BiFeO3 [P41]
functional: r2SCAN+U
formation energy: -1.53 eV per atom

Fe₂K₄Cs₂O₅ [C2/m]
functional: r2SCAN meta-GGA
formation energy: -1.46 eV per atom